Calculated properties

When a neutral Be vacancy (site 3 of 3) in Be10HfZr [P6/mmm] (36-atom cell) is calculated with r2SCAN+SOC, the DOS within ~0.4 eV of EF is 0.273 states/eV per atom.
When a thin (0001)-oriented layer of Ru (ruthenium) (thickness t ≈ 9 Å) is calculated with GGA-PBEsol, the work function is 5.31 eV.
We ran GGA-PBEsol on the HfZrN₂ (11-20) surface [P-6m2, no. 187] (9.5-Å-thick slab) and found that its work function is 3.87 eV.
When CoPtSi₄ [R-3m, no. 166] is calculated with LDA, the DOS within ~0.2 eV of EF is 0.197 states/eV per atom.
We ran r²SCAN on AlInGa₆N₈ [Cm, no. 8] and found that its directionally averaged hole effective mass (harmonic mean) is 0.567 m₀ and its InGa₃N₄–AlGa₃N₄ mixing energy (Cm endmembers as reference) is 5.133 meV per atom.
When a Zn substitutional on Mg (ZnMg) in inverse spinel magnesium ferrite [Imma, no. 74] (1/4 substitution) is calculated with r²SCAN (remark: doubtful: it includes the strain energy of another functional's geometry), the substitution energy E_sub is 2.56 eV.
When ZrCr₃Al₂C₂ [P3m1, no. 156] is calculated with GGA-PBEsol, the a-axis lattice constant is 2.932 Å and the c lattice constant is 13.09 Å.
When KYCdAs₂ [Cmc2₁, no. 36] is calculated with AM05, the conduction-band effective mass is 0.34 m₀.
When In₄AlAs₄Sb [I-4, no. 82] is calculated with PET-OMAD-S (machine-learned potential), the formation enthalpy is -0.21 eV atom⁻¹.
When a neutral As-on-Sb antisite (AsSb) in CuPt-ordered Ga₂AsSb [R3m, no. 160] (28-atom supercell, elemental reference states) is calculated with GGA-PBE, the formation energy E_f is -0.44 eV.
We ran GGA-PBE on the Cd₂Mn₃Te₅ (11-20) surface [R3m, no. 160] (9.0-Å-thick slab) (remark: not the ground state; doubtful: it includes the strain energy of another functional's geometry) and found that its surface energy γ is 0.29 J m⁻².
When the BaSiN₂ (001) surface [Cmce, no. 64] (11.3-Å-thick slab) is calculated with RPBE (remark: doubtful: it includes the strain energy of another functional's geometry), the surface energy γ is 1.11 J m⁻².
When a Bi substitutional on Sn (BiSn) (site 3 of 4) in SnGe [P3m1, no. 156] (x_Bi = 6.25%) is calculated with GGA-PBEsol, the a-axis lattice constant is 4.341 Å, the c lattice constant is 14.23 Å, the average distance from the dopant site to its 4 nearest neighbors is 2.823 Å and the change in cell volume per atom is 1.209 %.
When a neutral N vacancy defect (VN) (site 1 of 2) in β-silicon nitride (28 atoms per supercell) is calculated with LDA (remark: doubtful), the total spin moment ms of the cell is 0.167 Bohr magnetons and the largest atomic spin magnetic moment is 0.011 Bohr magnetons.
When the (100) surface of In3Ga2P5 [I-4m2] (6.1 Å film) is calculated with GGA-PBE, the ⟨dNN⟩ is 2.472 Å, the extent of the slab's atomic coordinates along the surface normal is 4.668 Å and the min. internuclear distance is 2.388 Å.
We ran GGA-PBEsol on a neutral Ga vacancy defect (VGa) in GaAlO₃ [R32, no. 155] (40 atoms per supercell) and found that its total spin moment ms of the cell is 3 Bohr magnetons and its largest atomic spin magnetic moment is 0.380 Bohr magnetons.
We ran r²SCAN on a neutral Hf-on-Nb antisite (HfNb) (site 2 of 2) in Hf₃ZrNb₄N₈ [P-6m2, no. 187] (32 atoms per supercell) and found that its mean radial shift ⟨Δr⟩ of the defect's first neighbours (negative if inward) is 0.023 Å and its maximum host-atom displacement is 0.023 Å.
When a neutral Bi-on-Sb antisite (BiSb) in a sheet of SnBiSbTe₄ (28 atoms per supercell) is calculated with GGA-PBE, the valence band maximum below the vacuum level is 5.05 eV.
When the (010) surface of Nb2O5 [Pmmn] (19.3 Å film) is calculated with LDA, the electron affinity χ is 4.91 eV. Experimentally, Nb2O5 (phase not stated) has an electron affinity of 4.25 eV (from conduction band minimum versus vacuum).
When a sheet of TiSnSe4 [P2/m] (2 layers) is calculated with PBE+D3(BJ), the work function is 5.73 eV.
When Ge4Te3Se [R3m] is calculated with SCAN, the directionally averaged hole effective mass (harmonic mean) is 0.078 m₀.
We ran revPBE on an isolated sheet of Sn₂GeS₅Se (remark: doubtful) and found that its electron affinity χ is 5.21 eV.
We ran GGA-PBEsol on the SnSi₂ (100) surface [I4/mmm, no. 139] (5.0-Å-thick slab) and found that its surface energy γ is 0.56 J m⁻².
We ran GGA-PBEsol on the Ga₂NAs (110) surface [C2/m, no. 12] (10.2-Å-thick slab) and found that its ⟨dNN⟩ is 1.939 Å, its extent of the slab's atomic coordinates along the surface normal is 9.446 Å and its min. internuclear distance is 1.870 Å.